DFT results

NaRuF₆ [R3̄]; DFT-r2SCAN; net magnetic moment μ: 0.00 Bohr magnetons per atom
CaBi₂S₄ [R3̄m]; DFT-r2SCAN; net magnetic moment μ: 0.00 Bohr magnetons per atom
BaPaTaO₆ [F4̄3m]; DFT-r2SCAN; net magnetic moment μ: 0.00 Bohr magnetons per atom
Na3GdCl6 [R-3]; r2SCAN+rVV10 (remark: the magnetic order is undecided); net magnetic moment μ: 0.70 Bohr magnetons per atom